Simulation summary

DFT (r2SCAN) run on BaFeCm2S5 in I4cm, No. 108 finished: M_tot = 10 μB per formula unit, magnetic polarization J = 0.57 T